First-principles data

[DFT-PBEsol] InAl3As2P2 (P3m1, #156), -1.5% uniaxial deformation along [11-20]: cell volume per atom = 23 Å3/atom
[DFT-r2SCAN] Pt3Ni3Ge4 (Cm, #8): formation energy per atom = -0.4 eV per atom
[r2SCAN+SOC] HoTlSe2 (R-3m): magnetic moment per atom = 1.0 Bohr magnetons per atom
[DFT-r2SCAN] Zr5Cu3 (P4/mmm), +1% biaxial strain in the (001) plane: calculated VBM–CBM gap = 0.0 eV
[DFT-r2SCAN] Ru5Cu2Ni (R-3m, #166): magnetic moment per atom = 0.3 Bohr magnetons per atom
[DFT-HSE06] PdAl2 (Fm-3m, #225): density of states within about 0.2 eV of the Fermi energy = 0.320 states/eV per atom, average Fermi velocity = 12.88 10⁵ m/s
[DFT-r2SCAN] NaLa2TaO6 (P2_1/c, #14): cell volume per atom = 14 Å3/atom
[optB88-vdW] Fe3As (Pm-3m): K_0 = 125 GPa